Formula, Symmetry, System, Functional, IP [eV]
TiSiO4, Cmmm, "(100) surface, 6.3 Å film", DFT (PBEsol), 7.85
Ga6P3Sb2As(100), "C2, monoclinic", 12.3 Å thick film, HSE06@PBE, 5.23